4H-SiC, Mg_Si center, 4H polytype, charge 0, spin 1, on the quasi-cubic site of Si, about Cs symmetry, nucleus: C with 4 Si at 1.88 to 1.90 Å, 5.47 Å from the atom with the most spin, mean of 2 alike by HSE => smallest-magnitude principal value of the ¹³C hyperfine tensor 0.01 MHz, ¹³C hyperfine principal value A_2 (intermediate in magnitude) -0.28 MHz, ¹³C hyperfine principal value A_zz (largest in magnitude) 13.4 MHz, part of the ¹³C hyperfine constant a_iso due to core-electron spin polarization -5.23 MHz